TPSS predicts that cubic PbTiO3 in Pm-3m has a ΔHf of -2.37 eV atom⁻¹. As measured, PbTiO3 (P4mm) has a formation enthalpy of -1195 kJ/mol, or -2.4765 eV/atom (298 K). AM05 gives rhombohedral Ba2AuAs (barium gold arsenide) in R-3m a ΔHf of -0.90 eV atom⁻¹. DFT (PBEsol) predicts that cubic Hf3SnO8 (hafnium tin oxide) in P-43m has a ΔHf of -3.06 eV atom⁻¹. DFT (PBEsol) predicts that rhombohedral FeAuF6 (iron gold fluoride) in R-3 has a ΔHf of -1.51 eV atom⁻¹. GAM predicts that monoclinic Na5InO4 (sodium indium oxide) in C2/m (remark: doubtful: it includes the strain energy of another functional's geometry) has a ΔHf of -1.12 eV atom⁻¹. AM05 gives NiRhCu8 in P2/m a ΔHf of 0.01 eV atom⁻¹. OFR2 predicts that Ta2HfSiC4 in P3m1 has a ΔHf of -0.13 eV atom⁻¹. DFT (r2SCAN) gives Ba2Zn3Ga in Pmm2 (remark: doubtful: it relaxed to a cell whose proportions differ from the given one's by over 8%) a ΔHf of -0.27 eV atom⁻¹. DFT (LDA) predicts that tetragonal MgGa2PbN4 (magnesium gallium lead nitride) in I-42m has a ΔHf of -0.45 eV atom⁻¹. DFT (PBEsol) gives tetragonal In2S2Se in I41md a ΔHf of -0.51 eV atom⁻¹. MACE-MPA-0+D3(BJ) (machine-learned potential) predicts that cubic Sr2TlTaO6 (strontium thallium tantalum oxide) in Fm-3m has a ΔHf of -2.59 eV atom⁻¹. r2SCAN+SOC predicts that monoclinic CuAg2SiSSe3 in Cm (remark: doubtful: it includes the strain energy of another functional's geometry) has a ΔHf of -0.31 eV atom⁻¹.